r²SCAN+U run on Rb2KFeF6 (Fm-3m, cubic) finished: lowest Γ-point optical phonon frequency across both magnetic orders = -56 1/cm